We ran MACE-MPA-0 (machine-learned potential) on the (1 0 0) intermetallic Au4Ag3Sn2 surface in C2/m (film 4.4 angstroms in thickness) and found that its surface energy is 0.6 J/m². We ran DFT (PBEsol) on the (1 1 0) intermetallic Ti2Ag5 surface in I4/mmm (film 10.2 angstroms in thickness) and found that its surface energy is 1.5 J/m². When the (11-20) CaSnTeO6 surface in P312 (film 7.9 angstroms in thickness) is calculated with r2SCAN meta-GGA, the surface energy is 1.5 J/m². When the (1 0 0) UOSe surface in P4/nmm (film 3.8 angstroms in thickness) is calculated with MS0 (remark: doubtful: it includes the strain energy of another functional's geometry), the surface energy is 0.3 J/m². When the (001) surface of Ti3TaMo8 in Immm (9.5 Å film) is calculated with HSE06 hybrid DFT (remark: doubtful: it includes the strain energy of another functional's geometry), the surface energy is 3.9 J/m². When the (100) surface of CaPt2Ga2 in I4/mmm (8.2 Å film) is calculated with DFT-LDA (remark: doubtful: it includes the strain energy of another functional's geometry), the surface energy is 1.2 J/m². When a (0 1 0)-oriented surface of indium aluminum phosphide (In2AlP3) in Cm (film 6.1 angstroms in thickness) is calculated with PET-OMat-S+D3(BJ) (machine-learned potential), the surface energy is 1.0 J/m². When a (10-10)-oriented surface of scandium copper zinc silicide (Sc3CuZn3Si2) in P-62m (film 5.5 angstroms in thickness) is calculated with DFT (PBEsol), the surface energy is 1.8 J/m². We ran HSE06 hybrid DFT on the (111) surface of Ba2Sr6Au in Fm-3m (21.1 Å film) (remark: doubtful: it includes the strain energy of another functional's geometry) and found that its surface energy is 0.3 J/m². We ran DFT (PBEsol) on a (0 0 1)-oriented surface of sodium silver chloride (NaAg2Cl3) in I4/mmm (film 16.4 angstroms in thickness) and found that its surface energy is 0.2 J/m². When the (0 0 1) intermetallic BaRh4Sn6 surface in I-42m (film 9.6 angstroms in thickness) is calculated with vdW-DF3-opt2 (remark: doubtful: it includes the strain energy of another functional's geometry), the surface energy is 1.1 J/m². We ran optB88-vdW on the (1 0 0) intermetallic PdCu5 surface in Cmmm (film 5.5 angstroms in thickness) (remark: doubtful: it includes the strain energy of another functional's geometry) and found that its surface energy is 1.9 J/m². We ran HSE06 hybrid DFT on the (1 0 0) intermetallic Co4PtNi8 surface in C2/m (film 11.7 angstroms in thickness) (remark: doubtful: it includes the strain energy of another functional's geometry) and found that its surface energy is 1.7 J/m². When a (1 0 0)-oriented surface of gold gallium tin antimonide (Au4GaSnSb2) in I4/mmm (film 14.0 angstroms in thickness) is calculated with HSE06 hybrid DFT (remark: doubtful: it includes the strain energy of another functional's geometry), the surface energy is 0.4 J/m². We ran r2SCAN meta-GGA on the (1 0 1) intermetallic Zr5Fe4Rh surface in P4/mmm (film 9.3 angstroms in thickness) (remark: doubtful: it includes the strain energy of another functional's geometry) and found that its surface energy is 2.2 J/m². We ran HSE06 hybrid DFT on the (110) surface of RuPdGa2 in P4/mmm (8.6 Å film) (remark: doubtful: it includes the strain energy of another functional's geometry) and found that its surface energy is 1.5 J/m². We ran r2SCAN meta-GGA on a (1 0 0)-oriented surface of mercury phosphide (HgP2) in P43212 (film 7.9 angstroms in thickness) (remark: doubtful: it includes the strain energy of another functional's geometry) and found that its surface energy is 0.7 J/m². We ran HSE06 hybrid DFT on the (10-10) Hf3C2N surface in P-3m1 (film 8.4 angstroms in thickness) (remark: doubtful: it includes the strain energy of another functional's geometry) and found that its surface energy is 4.2 J/m². We ran SG4 on a (1 0 0)-oriented surface of copper germanide (Cu5Ge) in C2/m (film 3.8 angstroms in thickness) (remark: doubtful: it includes the strain energy of another functional's geometry) and found that its surface energy is 1.8 J/m². When the (101) surface of PdS in P42/mmc (6.0 Å film) is calculated with PET-MAD-S 1.6 (machine-learned potential), the surface energy is 0.8 J/m². When the (110) surface of AgCuAu2Sn2 in Cmme (8.0 Å film) is calculated with DFT (PBEsol), the surface energy is 0.7 J/m². When a (0 1 0)-oriented surface of cadmium mercury telluride (Cd4HgTe5) in Cm (film 6.9 angstroms in thickness) is calculated with WC (remark: doubtful: it includes the strain energy of another functional's geometry), the surface energy is 0.3 J/m². When the (11-20) In2Ga2N3As surface in R3m (film 3.5 angstroms in thickness) is calculated with rev-vdW-DF2 (remark: doubtful: it includes the strain energy of another functional's geometry), the surface energy is 0.8 J/m². We ran r2SCAN+rVV10+SOC on the (1 1 0) intermetallic W2IrPt surface in P4/mmm (film 5.8 angstroms in thickness) and found that its surface energy is 3.8 J/m². When the (1 1 0) intermetallic Ag4Zn5Al surface in P4/mmm (film 5.9 angstroms in thickness) is calculated with HSE06 hybrid DFT (remark: doubtful: it includes the strain energy of another functional's geometry), the surface energy is 0.9 J/m². When a (1 1 0)-oriented surface of molybdenum arsenide (MoAs2) in C2/m (film 6.1 angstroms in thickness) is calculated with r2SCAN+SOC (remark: doubtful: it includes the strain energy of another functional's geometry), the surface energy is 1.1 J/m². When the (11-20) surface of MgCd2SSe2 in P3m1 (3.9 Å film) is calculated with r2SCAN meta-GGA (remark: doubtful: it includes the strain energy of another functional's geometry), the surface energy is 0.3 J/m². When a (0 0 1)-oriented surface of titanium zinc nitride (Ti2ZnN) in Cmcm (film 4.1 angstroms in thickness) is calculated with r2SCAN meta-GGA, the surface energy is 1.8 J/m². We ran HSE06 hybrid DFT on the (11-20) Sc2SeS surface in P63/mmc (film 3.7 angstroms in thickness) (remark: doubtful: it includes the strain energy of another functional's geometry) and found that its surface energy is 0.8 J/m². When the (100) surface of TiPt3 in I4/mmm (7.8 Å film) is calculated with r2SCAN meta-GGA, the surface energy is 2.4 J/m². We ran PET-OMat-S (machine-learned potential) on the (1 1 0) NbO-type WN surface (film 9.6 angstroms in thickness) and found that its surface energy is 2.9 J/m². We ran HISS on a (10-10)-oriented surface of ruthenium aluminum silicide (RuAl6Si2) in P-62m (film 5.8 angstroms in thickness) (remark: doubtful: it includes the strain energy of another functional's geometry) and found that its surface energy is 1.0 J/m².